Within rVV10, In8MgSe7 in P3m1 (far pair) (remark: doubtful) is found to have an E_int of the pair (< 0 for attraction) of -0.903 eV.